Calculations on (N2)_i in amorphous In–Ga–Zn–O (In:Ga:Zn = 10:1:1) (at a site beside a void where it rests at charge 0 as an N2 molecule, with N bonded to In at 2.64 Å, and N bonded to In at 2.47 Å, Fermi level at the conduction band minimum, against N2 gas) with HSE06 (relaxed in HSE06) (remark: a learned potential made the glass; not checked against measurements; without dispersion; one site in one model; includes a lasting rearrangement of the glass) yield a formation energy (charge 0) of 1.75 eV.
With ωB97M-V//ωB97X-D3(BJ), we obtain for the gas-phase reaction RuO4 + Si(OH)3(Si(OH)3) → RuO2(OSi(OH)3)2 (second reactant: a molecular model of an oxygen vacancy, which is an Si-Si bond; surface modeled: silica) (remark: not checked against measurements) a reaction enthalpy at 298 K of -546.4 kJ/mol, a Gibbs energy of reaction at 100 °C and 1 bar of -482.7 kJ/mol, a Gibbs energy of reaction at 200 °C and 1 bar of -464.9 kJ/mol, a Gibbs energy of reaction at 300 °C and 1 bar of -447.1 kJ/mol and a Gibbs energy of reaction at 400 °C and 1 bar of -429.4 kJ/mol.
Calculations on an O atom (bonded to 3 Ga; 3.75 Å from the defect) at interstitial H (charge +1; as a hydroxyl; nearest metals Ga at 2.3 Å, Ga at 2.4 Å, Zn at 2.4 Å, Ga at 2.7 Å and Ga at 2.8 Å) in amorphous gallium-zinc oxide (5:1 Ga:Zn) with r2SCAN meta-GGA (remark: such values missed their lab check; a learned potential made the glass) yield a quadrupole coupling C_Q of ¹⁷O of 5.70 MHz and a field-gradient asymmetry η of 0.47.
With HSE06 hybrid DFT, we obtain for Fe on In's site in bixbyite In2O3 (Ia-3) (charge 0, spin 5/2, on the In site with 6 O at a mean 2.19 Å, about C2 symmetry, nucleus: O with 1 Fe at 2.02 Å and 3 In at 2.21 to 2.24 Å, 2.02 Å from the atom with the most spin, mean of 2 alike) an isotropic ¹⁷O hyperfine coupling a of -11.6 MHz, an axial ¹⁷O hyperfine coupling b (A∥ = a + 2b) of -2.54 MHz, a quadrupole coupling eQVzz/h of ¹⁷O of 1.66 MHz, a field-gradient asymmetry η of 0.11, a net spin on the atom (in its Voronoi cell) of 0.118 electrons and a net s spin on the atom (in its PAW sphere) of 0.007 electrons.
Calculations on In at an interstitial site in WSi2 (I4/mmm, No. 139) with optB86b-vdW on r²SCAN geometries (remark: not checked against measurements; may not be converged with the cell's size; a lower, disordered structure isn't counted; it pushes an atom of Si off its site) yield a solution energy (against bulk In) of 8.03 eV.
With GGA-PBEsol, we obtain for Pca2₁ ZrO2 with 6.25% Ti on the cation sites (one Zr30Ti2O64 quasi-random supercell as a single-domain (111) film, equibiaxial strain of +2%, Voigt axes set with 1 on the long axis and 3 on the polarization vector counted from the fluorite structure) (remark: not checked against measurements) an elastic constant C44 of 72 GPa, an elastic constant C55 of 48 GPa and an elastic constant C66 of 92 GPa.
With rev-vdW-DF2//r²SCAN+rVV10, we obtain for the reaction O-[C3H9Si]* + Hf(NMe2)4 → O-Hf(NMe2)3* + [C3H9Si]NMe2 (Hf(NMe2)4 = tetrakis(dimethylamido)hafnium) at a full inhibitor layer of (dimethylamino)trimethylsilane (bound by SiMe3(NMe2) + H* → SiC3H9* + C2H7N; 2.0 per nm²) on β-Si3N4(0001) with surface group densities of 6.0 nm⁻² (OH) and 6.0 nm⁻² (NH) (cell footprint 1.50 nm²) (remark: not checked against measurements; from a constrained structure, not a true saddle; the slab has a lower form) a transition-state energy (relative to the separated reactants) of 2.07 eV and an activation barrier (from the adsorbed state) of 2.53 eV.
With r2SCAN meta-GGA, we obtain for TiSi2 (Fddd) (C54 structure, axes b < a < c, in uniaxial strain normal to (001), lateral lattice held) (remark: past the first instability in r2SCAN) a stiffness of the softest long-wavelength acoustic wave (at 12% tensile strain) of -531.1 GPa and a stiffness of the softest long-wavelength acoustic wave (at 18% tensile strain) of -5.1 GPa.
With r2SCAN meta-GGA, we obtain for interstitial O near the interface of Si4O5N2 on Si(001) (0.9 Å into the Si from interface 2, bonded to 2 Si at charge 0, Fermi level at the VBM of Si, against O2 molecules) (remark: one site in one model; not checked against measurements) a formation energy (charge 0) of -4.47 eV.
Calculations on nitrogen displaced off-center from the molybdenum lattice site in Al8Mo3 (C2/m, No. 12) (Wyckoff position 2a of Mo, monoclinic cell with β = 101°) with r²SCAN + defect scattering theory (remark: not checked against measurements; only the initial slope, as a whole at.% may add far less; may not be converged with the cell's size; a host atom left its site as it relaxed) yield a residual resistivity in the dilute limit (averaged over directions) of 2400 μΩ cm per at.%, a residual resistivity in the dilute limit (along a) of 2010 μΩ cm per at.%, a residual resistivity in the dilute limit (along b) of 3680 μΩ cm per at.% and a residual resistivity in the dilute limit (along c) of 1720 μΩ cm per at.%.
With r2SCAN meta-GGA, we obtain for a Ga atom (bonded to 4 O; 3.39 Å from the defect) at an O vacancy holding one H (charge -1; as H on metal; the missing O was bonded to 1 Ga and 2 Zn; nearest metals Ga at 1.8 Å, Zn at 2.3 Å, Zn at 2.7 Å, In at 3.1 Å and Ga at 3.8 Å) in amorphous InGaZnO4 of low density (4.75 g/cm³) (remark: such values missed their lab check; a learned potential made the glass; metals trap two of the electrons, and in HSE06 such forms are almost never as stable as charge +1) a quadrupole coupling C_Q of ⁷¹Ga of -24.9 MHz and a field-gradient asymmetry η of 0.36.
Calculations on an adsorbed Co monomer on Mo(110) stretched biaxially by 3% with transition-state theory on r²SCAN+rVV10 (remark: not checked against measurements; functionals disagree on its spin) yield a rate per path of hopping in the easiest direction (25 °C) of 260000 s⁻¹, a rate per path of hopping in the easiest direction (100 °C) of 6.7e+06 s⁻¹, a rate per path of hopping in the easiest direction (250 °C) of 2.7e+08 s⁻¹ and a rate per path of hopping in the easiest direction (400 °C) of 2.1e+09 s⁻¹.
Calculations on the gas-phase dissociative ionization e⁻ + MnMe(CO)2 → MnMe(CO)⁺ + CO + 2 e⁻ with r²SCAN-D4//ωB97X-D3(BJ) (remark: not checked against measurements) yield a thermochemical threshold energy at 0 K of 7.64 eV.
Calculations on the reaction [C6H6N]* + Hf(OiPr)4 → OiPr* + [C6H6N]Hf(OiPr)3 (Hf(OiPr)4 = tetraisopropoxohafnium) at a full inhibitor layer of aniline (bound by aniline → C6H6N* + ½ H2; 5.4 per nm²), less one molecule per cell, on Cu(111) (clean surface) (A = 1.48 nm², P = 10 Pa) with transition-state theory on optB88-vdW//r²SCAN+rVV10 (remark: not checked against measurements; a surface atom is drawn up, over an unknown barrier; an inhibitor lifts off the surface, over an unknown barrier; from a constrained structure, not a true saddle; with estimated vibrations) yield a log10 of the rate constant of the reaction from the adsorbed state in s⁻¹ (250 °C) of -13.1.
Calculations on the gas-phase reaction Cr(CO)5 → Cr(CO)4 + CO with PBE0-D3(BJ) yield a Cr-C distance to the leaving ligand in the reactant of 1.893 Å, a total Wiberg-Mayer bond order to the leaving ligand of 0.79, a relaxed force constant of the bond that breaks of 225 N/m, a Bader charge on the leaving ligand in the reactant of -0.22 e and an electronic dissociation energy to unrelaxed fragments of 189 kJ/mol.
Calculations on a complex of a substitutional Al dopant and a substitutional As dopant in diamond-cubic Ge (at the measured lattice, charge 0, atom: Al with 3 Ge at 2.44 to 2.45 Å and 1 As at 2.48 Å, part of the defect) with r2SCAN meta-GGA yield a Bader charge of Al (ground state) of 1.86 e.